With r²SCAN, we obtain for Ba<sub>3</sub>SrYb<sub>2</sub>Re<sub>2</sub>O<sub>12</sub> in Cm, no. 8 a size of the spin moment per ytterbium atom with spin-orbit interaction included of 0.57 μ_B, a size of the spin moment per rhenium atom with spin-orbit interaction included of 0.74 μ_B and a total spin moment (SOC included) of 2.08 μB per formula unit.
Calculations on MgOs<sub>2</sub>O<sub>6</sub> in P4<sub>2</sub>/mnm, no. 136 with r²SCAN yield a size of the spin moment per osmium atom with spin-orbit interaction included of 0.97 μ_B.
Calculations on Ba<sub>2</sub>YUO<sub>6</sub> in I4/m, no. 87 with r2SCAN+U yield a size of the spin moment per uranium atom with spin-orbit interaction included of 0.84 μ_B and a total spin moment (SOC included) of 0.95 μB per formula unit.
With r²SCAN, we obtain for LaGdTl<sub>6</sub> in P4/mmm, no. 123 a size of the spin moment per gadolinium atom with spin-orbit interaction included of 7.20 μ_B.
With r2SCAN+U, we obtain for CuNi2TeO6 in P1 a size of the spin moment per copper atom with spin-orbit interaction included of 0.68 μ_B, a size of the spin moment per nickel atom with spin-orbit interaction included of 1.67 μ_B and a total spin moment (SOC included) of 1.00 μB per formula unit.
Calculations on EuReO<sub>4</sub> in Cmcm, no. 63 with r²SCAN yield a size of the spin moment per europium atom with spin-orbit interaction included of 6.30 μ_B.
Calculations on CoHf<sub>3</sub>Se<sub>6</sub> in R-3, no. 148 with r²SCAN yield a size of the spin moment per cobalt atom with spin-orbit interaction included of 1.86 μ_B.
With r2SCAN+U, we obtain for Tl<sub>2</sub>InMoF<sub>6</sub> in Pmmn, no. 59 a size of the spin moment per molybdenum atom with spin-orbit interaction included of 1.71 μ_B and a total spin moment (SOC included) of 3.00 μB per formula unit.
Calculations on W<sub>4</sub>Fe<sub>3</sub> in P6/mmm, no. 191 with r²SCAN yield a size of the spin moment per iron atom with spin-orbit interaction included of 2.23 μ_B.
With r2SCAN+U, we obtain for Ba<sub>2</sub>NpCmO<sub>6</sub> in C2/m, no. 12 a size of the spin moment per neptunium atom with spin-orbit interaction included of 1.80 μ_B, a magnitude of the Cm spin magnetic moment with spin-orbit coupling of 6.12 μ_B and a total spin moment (SOC included) of 8.72 μB per formula unit.
Calculations on CuReBr<sub>6</sub> in C2/m, no. 12 with r2SCAN+rVV10 yield a size of the spin moment per copper atom with spin-orbit interaction included of 0.42 μ_B and a size of the spin moment per rhenium atom with spin-orbit interaction included of 1.74 μ_B.
Calculations on Ba<sub>2</sub>CuIrO<sub>6</sub> in I4/mmm, no. 139 with r2SCAN+U yield a size of the spin moment per copper atom with spin-orbit interaction included of 0.71 μ_B, a size of the spin moment per iridium atom with spin-orbit interaction included of 1.03 μ_B and a size of the spin moment per oxygen atom with spin-orbit interaction included of 0.18 μ_B.
With r²SCAN, we obtain for Ni<sub>2</sub>Pt in Pnma, no. 62 a size of the spin moment per nickel atom with spin-orbit interaction included of 0.91 μ_B, a size of the spin moment per platinum atom with spin-orbit interaction included of 0.27 μ_B and a total spin moment (SOC included) of 1.92 μB per formula unit.
Calculations on Bi<sub>3</sub>AmS<sub>6</sub> in P2<sub>1</sub>/m, no. 11 with r2SCAN+rVV10 yield a size of the spin moment per americium atom with spin-orbit interaction included of 5.68 μ_B and a total spin moment (SOC included) of 5.83 μB per formula unit.
With r²SCAN, we obtain for Am<sub>2</sub>CmN<sub>3</sub> in P-3m1, no. 164 a size of the spin moment per americium atom with spin-orbit interaction included of 5.39 μ_B, a magnitude of the Cm spin magnetic moment with spin-orbit coupling of 6.30 μ_B, a size of the spin moment per nitrogen atom with spin-orbit interaction included of 0.28 μ_B and a total spin moment (SOC included) of 18.49 μB per formula unit.
Calculations on CsCeSn2Br8 in P-1 with r2SCAN+U yield a size of the spin moment per cerium atom with spin-orbit interaction included of 1.00 μ_B and a total spin moment (SOC included) of 0.99 μB per formula unit.
With r²SCAN, we obtain for CoNiPt<sub>4</sub> in P4/mmm, no. 123 a size of the spin moment per cobalt atom with spin-orbit interaction included of 2.24 μ_B, a size of the spin moment per nickel atom with spin-orbit interaction included of 1.05 μ_B, a size of the spin moment per platinum atom with spin-orbit interaction included of 0.33 μ_B and a total spin moment (SOC included) of 4.37 μB per formula unit.
With r2SCAN+rVV10, we obtain for UCdBi<sub>2</sub> in P4/mmm, no. 123 a size of the spin moment per uranium atom with spin-orbit interaction included of 2.47 μ_B.
Calculations on Sr<sub>3</sub>Sn<sub>2</sub>MoO<sub>9</sub> in C2/m, no. 12 with r2SCAN+U yield a size of the spin moment per molybdenum atom with spin-orbit interaction included of 1.08 μ_B.
Calculations on FeSn<sub>3</sub>(PO<sub>4</sub>)<sub>6</sub> in R3, no. 146 with r2SCAN+U yield a size of the spin moment per iron atom with spin-orbit interaction included of 4.05 μ_B and a total spin moment (SOC included) of 8.00 μB per formula unit.
With r²SCAN, we obtain for Y<sub>3</sub>Pt in Cmcm, no. 63 a size of the spin moment per yttrium atom with spin-orbit interaction included of 0.14 μ_B and a total spin moment (SOC included) of 1.33 μB per formula unit.
Calculations on Ta<sub>2</sub>Mn<sub>3</sub>Ir in R-3m, no. 166 with r²SCAN yield a size of the spin moment per manganese atom with spin-orbit interaction included of 2.94 μ_B.
With r2SCAN+rVV10, we obtain for NaUSn<sub>2</sub>S<sub>6</sub> in R3, no. 146 a size of the spin moment per uranium atom with spin-orbit interaction included of 1.12 μ_B and a total spin moment (SOC included) of 0.93 μB per formula unit.
Calculations on VCrPt<sub>3</sub> in C2/c, no. 15 with r²SCAN yield a size of the spin moment per vanadium atom with spin-orbit interaction included of 1.49 μ_B and a size of the spin moment per chromium atom with spin-orbit interaction included of 2.97 μ_B.